Simulation summary

With DFT-HSE06, we obtain for a NaCa3Bi2H(010) slab [Immm] (9.4 Å film) a calculated energy gap of 1.0 eV.
Calculations on SrNi4P2 [Cmmm] with r2SCAN+rVV10 (remark: doubtful: it includes the strain energy of another functional's geometry) yield a formation energy per atom of -0.6 eV per atom.
With DFT-PBEsol, we obtain for a ScPdIn2(001) slab [Cmcm] (10.9 Å film) (remark: doubtful: the differences between the cells may be largely numerical noise or rounding) a work function of 4.0 eV.
Calculations on Zr2GaC [R-3m] with DFT-r2SCAN yield a density of states N(E) averaged over approximately E_F ± 0.4 eV of 0.335 states/eV per atom.
Calculations on a CsNaHgTe2(100) slab [I-4m2] (9.5 Å film) with DFT-HSE06 yield a calculated E_g^dir of 1.431 eV.
With r2SCAN+D3(BJ), we obtain for ordered Hf0.8Ti0.2N [I4/m] a calculated energy gap of 0.0 eV.
Calculations on the (100) facet of bismuth(III) phosphate (BiPO4) [Cmcm] (10.5 Å film) with DFT-HSE06 yield an average nearest-neighbour interatomic distance of 1.665 Å, a film thickness measured between the outermost atomic centers of 9.304 Å and a minimum interatomic distance of 1.520 Å.
With BEEF-vdW, we obtain for a CoFe2Se4(010) slab [C2/m] (8.7 Å film) a density of states N(E) averaged over approximately E_F ± 0.2 eV of 0.702 states/eV per atom, a degree of spin polarisation around E_F of -29.16 % and a maximum local spin moment of 1.854 Bohr magnetons.
Calculations on the (100) surface of CaCuAl [I4/mmm] (6.5 Å film) with MS0 (remark: doubtful) yield a work function of 3.3 eV.
With DFT-r2SCAN, we obtain for a Zr4C2TeSe(11-20) slab [P-6m2] (3.5 Å film) a calculated energy gap of 0.0 eV.
Calculations on a neutral zinc antisite on the mercury site (Zn_Hg) in HgZn3STe3 [Amm2] (32-atom cell) with HSE03 yield a calculated largest energy gap near the Fermi level of 0.903 eV and a calculated energy gap between occupied and unoccupied states of 0.903 eV.
With DFT-r2SCAN, we obtain for a palladium atom occupying a silver lattice site (Pd_Ag) in Ba4AgZn [P4/mmm] (25% Pd) an a of 4.123 Å, a c of 15.23 Å, a mean dopant-site bond length (CN = 8) of 3.422 Å and a ΔV/V (per-atom volumes) of -1.524 %.